Calculated properties

BiFe2SnO6 (P1); r2SCAN+U; magnetization M 0.10 μB per atom
CrCoSi (No. 62); r2SCAN meta-GGA; largest sphere-integrated spin magnetic moment 2.72 Bohr magnetons; ΔE (lowest non-altermagnetic order minus lowest altermagnetic order) -141 meV per magnetic atom
C16H11AgF2N3O2P (P-1); HSE06 hybrid DFT; computed electronic band gap 2.63 eV
Ca₅(PO₄)₃ (No. 176); r2SCAN meta-GGA; ε2 at 3 eV excluding the intraband (Drude) term 1.1; ε2 at 5 eV excluding the intraband (Drude) term 0.40
K8Bi2Se (Immm); r2SCAN+rVV10; Bi-site Vzz -14.9 ×10²¹ V/m²; bismuth electric field gradient (EFG) asymmetry parameter 0.18; Bi NQCC (absolute value) 152 MHz; position of the highest-frequency peak in the bismuth NQR spectrum 25.2 MHz; Se-site Vzz 7.24 ×10²¹ V/m²; selenium electric field gradient (EFG) asymmetry parameter 0.17
BiMg₂O₂(PO₄) (No. 62); HSE06 hybrid DFT; computed electronic band gap 5.08 eV
TiV₂Co (No. 71); r2SCAN meta-GGA; N_3d(EF) of Ti in states/(eV·Ti atom) 0.71; N_3d(EF) of V in states/(eV·V atom) 0.97; N_3d(EF) of Co in states/(eV·Co atom) 0.44
La₃PtIn₃Ge₂ (No. 189); r2SCAN meta-GGA; volume per atom 24.9 Å³ per atom